Calculated properties

## ordered HgSn0.5Ge0.5P2 (I-4)
HSE06 results
elastic tensor component C13: 55.55 GPa
elastic tensor component C33: 103.1 GPa
elastic tensor component C44: 51.14 GPa
Poisson's ratio (Voigt–Reuss–Hill average): 0.273
longitudinal wave speed cL in a polycrystal: 4.433 km/s
shear sound speed (polycrystalline): 2.479 km/s

## yttrium gold germanide Y2AuGe (Amm2)
PET-OMat-S (machine-learned potential) results
remark: without LO-TO splitting
highest phonon wavenumber at q = 0 (without LO–TO splitting): 175 cm⁻¹

## titanium zinc indium oxide Ti4ZnInO2 (P-6m2), ε_biax = -1.2% in the (10-10) plane
r²SCAN results
remark: without LO-TO splitting
highest phonon wavenumber at q = 0 (without LO–TO splitting): 491 cm⁻¹

## Si3C (Imm2), ε_biax = -4.5% in the (001) plane
GFN1-xTB (tight binding) results
atomic volume: 15.4 Å³/atom

## ordered Si0.5Ge0.5 (P-6m2), +3.6% shear deformation between [0001] and [11-20]
LDA results
E(ε) − E(0): 4.094 meV atom⁻¹
shear stress component: 1.753 GPa

## ordered Cd0.4Zn0.6S0.6Se0.4 (Imm2)
r²SCAN results
theoretical lowest direct bandgap: 1.617 eV

## YCuOTe (P4/nmm)
PBEsol results
Voigt–Reuss–Hill shear modulus: 34.17 GPa
Hill Young's modulus EH: 90.24 GPa
elastic tensor component C11: 171.4 GPa
elastic tensor component C12: 49.01 GPa
elastic tensor component C13: 55.79 GPa

## platinum palladium silicide PtPdSi4 (P4/mmm), at p = 15 GPa
r²SCAN results
remark: without LO-TO splitting
highest phonon wavenumber at q = 0 (without LO–TO splitting): 476 cm⁻¹